First-principles data

An O atom (of a hydroxyl; neighbours Zn at 1.87 Å (which has 4 O), Zn at 1.93 Å (4 O); H at 0.989 Å; 0.99 Å from the defect) at interstitial H (charge +1; as a hydroxyl; nearest metals Zn at 2.4 Å, Zn at 2.5 Å, Zn at 2.7 Å, In at 3.1 Å and Ga at 3.4 Å) in low-density a-InGaZnO4 (ρ = 5.53 g/cm³) was studied in HSE06 on r²SCAN geometries (remark: such values missed their lab check; a learned potential made the glass; includes a lasting rearrangement of the glass; the sign means little, as η is near 1), where its C_Q (e²qQ/h) of ¹⁷O equals 5.10 MHz and its asymmetry ηQ of the quadrupole coupling tensor equals 0.88.